Calculated properties

- Co substituting for W next to O substituting for Se in free-standing single-layer 2H-WSe$_2$: rev-vdW-DF2 (remark: not checked against measurements) pairing energy (neutral pair from neutral constituents, energy cost of separating the pair) 0.31 eV